Task: estimate the B3LYP-D4/C-PCM result for Si-O bond cleavage of Si(OH)3-OB(OH)2 (borosilicate glass cluster) by two HF in aqueous solution (3 further explicit waters, etchant at 1 mol/L, its parts already together, associative path) (remark: this method missed its lab check).
Answer: Gibbs energy rise at 25 °C (between the two points that set ωB97M-V's barrier) 55.1 kJ/mol

Task: estimate the B3LYP-D4/C-PCM result for solution-phase oxidation of the Si-Si linkage of SiF3-Si(SiH3)(GeH3)2 (a molecular cluster representing SiGe) by CH3C(O)OOH in water (3 further explicit waters, etchant at 1 mol/L, multistep oxidation) (remark: this method missed its lab check).
Answer: Gibbs energy rise at 25 °C (between the two points that set ωB97M-V's barrier) 28.3 kJ/mol